Computed values

orthorhombic NiGe in Pnma, orthorhombic, (010) surface plane, 6.9 Å thick / PBEsol / surface energy 1.72 J/m²
Ca6Pb2NSe in Fm-3m, P substituting for Se, 1 in 4 / PBEsol / lattice constant a 10.26 Å / mean distance from the doped site to its 6 nearest neighbours 2.697 Å / change in volume per atom -0.159 %
MnTe in P6₃/mmc, hexagonal, (11-20) surface plane, 8.1 Å thick / PBEsol / density of states within about 0.4 eV of the Fermi level 1.026 states/eV per atom / spin polarisation near the Fermi level -30.32 % / largest spin moment on one atom 2.995 μB
In4Ga2Se5S, neutral Se vacancy (site 4 of 5) in a sheet, 36-atom cell, from the pure elements / PBE (remark: doubtful: it includes the strain energy of another functional's geometry) / formation energy 1.81 eV
Nb2CN in R-3m, (11-20) surface, 4.7 Å film / MACE-MPA-0 (machine-learned potential) / surface energy 2.46 J/m²
FeB-type HfSi in Pnma, orthorhombic, (100) surface plane, 3.4 Å thick / r2SCAN / density of states within about 0.2 eV of the Fermi level 0.798 states/eV per atom
SiS2 in Pa-3, (001) surface, 11.4 Å film / PW91 (remark: doubtful: the cells may differ in a second way, such as a distortion that only some of them made, so their differences needn't come from the stated change) / electron affinity 3.58 eV
ScBi₂AlO₆ in R3, rhombohedral, Ge_Bi defect (site 1 of 2), on 1 of 6 sublattice sites / HSE06 / calculated gap between filled and empty levels 1.372 eV / net spin moment of the cell 1 μB / largest spin moment on one atom 0.341 μB
Li₈S₃O in Pm-3m, cubic / PBEsol (remark: doubtful: the cell and its end members may not have kept one structure) / energy of mixing from Li2O and Li2S in the Fm-3m structure 79.46 meV/atom
ZrTe₂ in P-3m1, trigonal, ultrathin sheet, 1-layer / LDA / work function 5.13 eV
LaIn₂ScO₆ in R3, rhombohedral / optB88-vdW / mean electron effective mass 0.34 electron masses
AlBAs₂ in R3m, rhombohedral, (11-20) surface plane, 7.4 Å thick / r2SCAN / ionization potential 5.34 eV
ordered Si₀.₅Ge₀.₅ in Iba2, orthorhombic, (100) surface plane, H-capped slab of thickness 6.8 Å / PBE / electron affinity 3.71 eV
Sn3V2O8 in C2, sheet, 2 layers / LDA+U / ionization potential 5.84 eV
BaCaTiRuO₆ in Pmmm, orthorhombic / r2SCAN / bulk modulus 191 GPa
zincblende InSb in F-43m, cubic, Sb_In[0] defect, supercell of 32 atoms / LAK / calculated gap between filled and empty levels 0.051 eV